Task: estimate the DFT-r2SCAN result for NiRh3 (space group Pm-3m).
Answer: K0 254 GPa

Task: estimate the DFT-r2SCAN result for Ti2Os4SnSi (space group P4/mmm).
Answer: K0 274 GPa

Q: What does DFT-r2SCAN give for Be2Si (space group Fm-3m)?
A: The K0 is 101 GPa.

Task: estimate the DFT-r2SCAN result for Zr3Ge2 (space group P4/mbm).
Answer: K0 131 GPa

Task: estimate the r²SCAN+U+rVV10 result for VO[BO2F(OH)] (space group P212121).
Answer: K0 64 GPa

Task: estimate the DFT-r2SCAN result for MoPo2O7 (space group P21/c).
Answer: K0 40 GPa

Q: What does DFT-r2SCAN give for BaAu2SnSe4 (space group P422)?
A: The K0 is 29 GPa.

Q: What does DFT-r2SCAN give for WPt2 (space group Cmcm)?
A: The K0 is 314 GPa.

Q: What does DFT-r2SCAN give for Hf2TiNb4C5 (space group P-3m1)?
A: The K0 is 236 GPa.

Task: estimate the DFT-r2SCAN result for RbAgZrTeS2 (space group P21/m).
Answer: K0 33 GPa

Q: What does DFT-r2SCAN give for KNaCaTaAs3 (space group Pnma)?
A: The K0 is 35 GPa.

Task: estimate the DFT-r2SCAN result for TiGeAs (space group P4/nmm).
Answer: K0 122 GPa